[r2SCAN with spin–orbit coupling] C12H20ClN5 (space group P-1): spin splitting ΔEVB = 0.00 meV, α (VB spin splitting) = 0.00 eV Å, conduction-band spin splitting = 0.00 meV, spin-splitting coefficient αCB = 0.00 eV Å
[r2SCAN+rVV10] Ta4WSe10 (space group Cm): Ta 5d contribution to N(EF) in states per eV per Ta atom = 0.48, W 5d contribution to N(EF) in states per eV per W atom = 0.23, Se 4p contribution to N(EF) in states per eV per Se atom = 0.066
[r2SCAN] SrCuAu4In2 (space group R-3m): Fermi-level DOS including spin-orbit effects = 0.34 per eV per atom
[r2SCAN] Ni2TiAl (space group Fm-3m): mean Bader atomic volume of nickel = 16.7 Å3, mean Bader atomic volume of titanium = 9.4 Å3, mean Bader atomic volume of aluminum = 7.2 Å3
[r2SCAN] MgAu4 (space group Imma): imaginary part of the interband dielectric function at 0.5 eV = 87, imaginary part of the interband dielectric function at 0.75 eV = 54, imaginary part of the interband dielectric function at 1 eV = 39, imaginary part of the interband dielectric function at 1.25 eV = 23, imaginary part of the interband dielectric function at 1.5 eV = 13, imaginary part of the interband dielectric function at 2 eV = 6.4
[r2SCAN] Zr6CuIn2 (space group P-62m): occupation n_5p per In atom = 2.5, band center ε_5p − EF of occupied In states = -1.98 eV
[r2SCAN] CrBe2 (space group P63/mmc): energy offset ΔE to the next same-spin valence band = 0.86 eV
[r2SCAN] LaCeNi2Ge4 (space group Amm2): electric field gradient Vzz at La = -3.38 ×10²¹ V/m², asymmetry parameter η of the La EFG tensor = 0.80, unsigned quadrupole coupling constant (QCC) of La = 16.9 MHz, highest La NQR frequency = 3.36 MHz
[r2SCAN+rVV10] Nb2Te3 (space group C2/m): mean Bader atomic volume of niobium = 16.0 Å3, mean Bader atomic volume of tellurium = 30.6 Å3
[r2SCAN] Ti4VCo3 (space group Pmmm): plasma energy = 3.34 eV, rms electron group velocity at EF = 2.97 ×10⁵ m/s, ρ·λ = 14.7 ×10⁻¹⁶ Ω m², minimum plasma energy ħω_p = 2.97 eV, ωp,max = 3.51 eV, electrical resistivity times electron mean free path (ρ·λ) for transport along the best axis = 13.0 ×10⁻¹⁶ Ω m²
[r2SCAN] Co2ZrGa (space group P6_3/mmc): ρλ along the worst axis = 29.3 ×10⁻¹⁶ Ω m²
[r2SCAN] Nb2Mn3Si (space group P6_3/mmc): reflectivity for light of wavelength 450 nm = 57 %, reflectivity for light of wavelength 550 nm = 57 %, reflectivity for light of wavelength 633 nm = 62 %, reflectivity for light of wavelength 650 nm = 61 %
[r2SCAN] TiAu2Zn3 (space group C2/m): electric field gradient Vzz at Ti = -1.30 ×10²¹ V/m², asymmetry parameter η of the Ti EFG tensor = 0.96, unsigned quadrupole coupling constant (QCC) of Ti = 7.79 MHz, highest Ti NQR frequency = 1.50 MHz
[r2SCAN] Ni4AuS8 (space group F-43m): mean Bader atomic volume of nickel = 9.3 Å3, mean Bader atomic volume of gold = 22.9 Å3, mean Bader atomic volume of sulfur = 20.4 Å3
[r2SCAN] MnNi2Pt (space group I-4m2): nearest-neighbour bond length d(Mn–Ni) = 2.60 angstrom, nearest-neighbour bond length d(Ni–Pt) = 2.60 angstrom
[r2SCAN+rVV10] Y3Bi2Sb (space group P-3m1): electronic density of states at the Fermi level N(EF) = 0.12 per eV per atom
[r2SCAN+rVV10] C11H11ClN4O2 (space group Cc): cell volume per atom = 9.6 Å³/atom
[r2SCAN with spin–orbit coupling] TiNbMnCo (space group F-43m): Ti orbital moment for magnetization along the a axis = -0.008 μB, Mn orbital moment for magnetization along the a axis = -0.004 μB, Co orbital moment for magnetization along the a axis = 0.045 μB
[r2SCAN] YPdAl2 (space group Cmcm): imaginary part of the interband dielectric function at 0.5 eV = 45, imaginary part of the interband dielectric function at 0.75 eV = 29, imaginary part of the interband dielectric function at 1 eV = 18, imaginary part of the interband dielectric function at 1.25 eV = 26, imaginary part of the interband dielectric function at 1.5 eV = 29, imaginary part of the interband dielectric function at 2 eV = 18
[r2SCAN+rVV10] Sn4AsTeSe2 (space group P2/m): mean net atomic charge of Sn from Bader analysis = 0.81 e, mean net atomic charge of As from Bader analysis = -0.85 e, mean net atomic charge of Te from Bader analysis = -0.65 e, mean net atomic charge of Se from Bader analysis = -0.86 e
[r2SCAN shifted to the HSE06 gap] Rb3NaIrO4 (space group C2/c): long-wavelength limit of the optical refractive index n∞ = 1.84, high-frequency dielectric constant = 3.39, RI at 589 nm = 1.93, double refraction at long wavelengths = 0.223, birefringence at a wavelength of 589 nm = 0.289, optical absorption edge at 1 μm⁻¹ (direct transitions only) = 2.54 eV
[r2SCAN] cupric tungstate (space group P-1): E_coh (SOC) = 5.55 eV atom⁻¹
[r2SCAN+rVV10 shifted to the HSE06 gap] Na2GeBr4 (space group Pbam): long-wavelength limit of the optical refractive index n∞ = 2.04, high-frequency dielectric constant = 4.18, RI at 589 nm = 2.14, double refraction at long wavelengths = 0.023, birefringence at a wavelength of 589 nm = 0.030, Abbe value = 15
[r2SCAN] K4AgF5 (space group I4/m): energy separation between the two highest valence bands = 0.00 eV